The reaction HF(g) → HF(surface, split or whole) on dimer-reconstructed Ge(100)-(2×1) surface, each dimer atom capped by one H, after uptake of 0.8 HF nm⁻² (simulation cell with a 1.28 nm² cross-section parallel to the surface) was studied in RPBE//r²SCAN+rVV10 (remark: r2SCAN+rVV10 missed its lab check on metals; a rebuilt layer, which a real surface needn't reach), where its avg. reaction energy, zero to current coverage equals -0.02 eV.
The reaction TiCl3* → TiCl2* + Cl* (further dissociation; following TiCl4 → TiCl3* + Cl*; the grafted Ti is bonded to two O of the surface) on bare monoclinic HfO2(-111) (1.31 nm² cell) was studied in transition-state theory on r²SCAN+rVV10 (remark: not checked against measurements), where its log10 k (k in s⁻¹) at 100 °C equals 11.3, its log10 k (k in s⁻¹) at 200 °C equals 11.5, its log10 k (k in s⁻¹) at 300 °C equals 11.7 and its log10 k (k in s⁻¹) at 400 °C equals 11.8.
Within rev-vdW-DF2//r²SCAN+rVV10, the reaction Mg(C5H5)2(g) → MgC5H5* + C5H5* (dissociative adsorption; MgC5H5 goes to the Al atom and C5H5 to the N atom) at two top atoms that face each other across a trough (bare Al and bare N) on clean AlN(10-10) (1.23 nm² cell) (remark: not checked against measurements) is found to have an adsorption energy before reaction (negative if bound) of -3.23 eV and a ΔE_rxn from the separated reactants to the product, at the most favourable site found of -0.25 eV.
Zn dissolved in orthorhombic TiSi2 in Cmcm, orthorhombic (chemical-potential range limited by precipitation of the pure elements or by vacancies forming spontaneously, without other compounds as competing phases) was studied in PBEsol on r²SCAN geometries (remark: the same calculation in r2SCAN missed its lab check), where its equilibrium Ea for Si-vacancy-assisted diffusion from the ground-state site, Ti-rich equals 0.95 eV and its equilibrium activation energy for diffusion by the Si vacancy mechanism, relative to its most stable site (Si-rich limit) equals 1.96 eV.
The reaction OH* → O* + H* (decomposition of an adsorbed fragment; the group's H moves to a surface Si atom that is two bonds from its site, and its O atom bonds to a surface Ge atom that is bonded to its site) at the two atoms of one dimer (Si-OH and Si-H) on otherwise clean Si0.5Ge0.5(001)-(2×1) strained to the Si lattice constant (−2.0%) (cell cross-section 2.36 nm² parallel to the surface) was studied in rev-vdW-DF2//r²SCAN+rVV10 (remark: not checked against measurements; one random arrangement of the alloy), where its reaction energy equals 0.26 eV and its best-site reaction energy to the product, among the sites sampled equals -0.67 eV.
Within LC-ωPBE-D3(BJ)/SMD//B3LYP-D4 with no outer waters, the aqueous conversion of [GeCl(OH)(H2O)2] (seesaw, singlet) to [GeCl(OH)(H2O)] (trigonal pyramidal, singlet) (reaction balanced with liquid water) (remark: not checked against measurements) is found to have a standard Gibbs energy change (ΔG°, 25 °C) of -17.4 kJ mol⁻¹.
Within r²SCAN+rVV10, H_ad–Sn_Mo complex, free-standing 2H-phase MoS2 single layer (remark: a lower bound, as the guest's own compounds aren't counted; not checked against measurements) is found to have an E_f(q=0) (Mo-rich, Sn referenced to α-Sn, H referenced to H2 gas) of 5.26 eV and an E_f(q=0) (S-rich, Sn referenced to α-Sn, H referenced to H2 gas) of 2.49 eV.
carbon on the oxygen site with added hydrogen near the interface of a-HfO2 on a-InGaZnO4 (3.7 Å into the a-InGaZnO4 from interface 2) was studied in HSE06 hybrid DFT (remark: one site in one model; one charge is only metastable; the passivant doesn't stay bonded at the defect; includes a wider rearrangement of the stack; its depth differs with its charge; this method missed its lab check), where its ε(+5/+4) − E_VBM, a-InGaZnO4 equals 5.87 eV and its ε(+5/+3) − E_VBM, a-InGaZnO4 equals 3.77 eV.
Within DFT-LDA, zinc blende AlN with Mg on 37.5% of the cation sites and W on 12.5% of the cation sites (stress-free, one quasi-random Al24Mg18W6N48 cell) (remark: not checked against measurements) is found to have an a of 4.511 angstrom.
the aqueous oxidation of the Si-H bond of Si(SiH3)3-H (a cluster model of silicon) by HO2⁻ (1 further explicit water, etchant at 1 mol/L, multistep oxidation) was studied in ωB97M-V/C-PCM//B3LYP-D4 (remark: this method missed its lab check; probably too high, as this functional overestimates saddles with a long O-O bond; with so few waters the barrier may be far off), where its activation free energy at 25 °C (largest rise from the reactants or any earlier minimum) equals 74.1 kJ mol⁻¹ and its log₁₀(k_TST/s⁻¹) per bond (25 °C, [etchant] = 1 M) equals -0.2.
Within r²SCAN+rVV10 on r²SCAN geometries, one impact of a neutral 5 eV Cl atom on pristine Ru(0001) (at normal incidence, lateral offsets 0.77 Å from Ru at the top and 1.30 Å from Ru 2.0 Å down from the top, surface at 0 K) (remark: not checked against measurements; one trajectory, not a mean) is found to have a net energy change after the Cl impact: relaxed slab with the Cl plus whatever left it at rest, minus pristine slab plus free Cl of -4.09 eV.
Within ωB97X-D3(BJ), the gas-phase oxidative addition Rh(C2H4)(acac) + N2H4 → Rh(C2H4)(acac)(NH2)2 (acac: acetylacetonate) is found to have a r(N···N) in the product, broken bond of 3.23 angstrom, a Mayer bond order of the broken N–N bond in the product of 0.09, a length of the shorter newly formed Rh–N bond in the product of 1.90 angstrom, a MBO of the shorter newly formed Rh–N bond in the product of 1.07, a Rh-N distance of the longer new bond in the product of 1.98 angstrom and a product Rh-N Mayer bond order, longer of the new bonds of 1.05.
Within HSE06 hybrid DFT, magnesium adatom on a free-standing trigonal-prismatic (2H) MoTe2 monolayer (remark: such sites, shapes and spins missed their lab check) is found to have a total spin magnetization for charge state +1 of 1 Bohr magnetons, a minimum Mg–Te distance for defect charge +1 of 2.96 angstrom, an out-of-plane height of Mg above the monolayer's outer atomic plane in the +1 charge state of 2.10 angstrom, a net atomic charge of Mg from Bader analysis, charge state +1 of 0.99 e, a total spin magnetization for charge state 0 of 0.0 Bohr magnetons and a minimum Mg–Te distance for defect charge 0 of 3.46 angstrom.
A surface Rh atom (bonded to 9 Rh, and to O of the adsorbate; 0.1 Å above the adsorbate-free surface's top heavy atom; one of 3 alike) beside intact adsorbed Ti(OMe)4 on bare Rh(111) surface (surface concentration Γ = 1.01 nm⁻²) was studied in r²SCAN ΔSCF on r²SCAN+rVV10 geometries (remark: its lab check passed, but had no case like this), where its BE(Rh 3d5/2) relative to the Fermi edge with single-line experimental calibration equals 307.13 eV, its ΔBE(Rh 3d5/2) vs. the substrate peak equals -0.09 eV, its initial-state term of ΔEB(Rh 3d5/2) relative to the substrate line equals -0.19 eV and its Rh 3d5/2 core-level shift from the substrate line (final-state part only) equals 0.10 eV.
Within HSE06 hybrid DFT, interstitial O near the a-HfO2/a-InGa3Zn2O8 interface (0.1 Å into amorphous HfO2 from interface 2, bonded to 1 In + 2 O at charge +2 and to 2 Ga + 1 In + 1 Zn at charge -2) (remark: one site in one model; the defect moves or rebonds away from this site; its depth differs with its charge; this method missed its lab check) is found to have an effective U for charge state +1 of 0.57 eV and an effective U for charge state 0 of 1.78 eV.
ZnO, layered hexagonal, buckling suppressed by constraint, In dopant on 8.33% and compensating V_cation on 4.17% of cation sites (cell and ions relaxed to zero stress, single Zn42In4O48 SQS cell) was studied in r²SCAN+rVV10, where its effective coordination number around Zn equals 4.3, its average bond distance of Zn to its bonded neighbors equals 2.019 angstrom, its effective coordination number around In equals 4.8, its average bond distance of In to its bonded neighbors equals 2.100 angstrom, its effective coordination number around O equals 4.2 and its average bond distance of O to its bonded neighbors equals 2.027 angstrom.